Calculated properties

La₆MgGa₂ (Immm, orthorhombic) by r2SCAN meta-GGA -> magnetisation μ0M 0.024 T, spin polarization of the density of states at the Fermi level 5 %
CsBSe₂ (C2/c, monoclinic) by r2SCAN+rVV10 -> average Bader charge of Cs 0.81 e, average Bader charge of B 0.83 e, average Bader charge of Se -0.82 e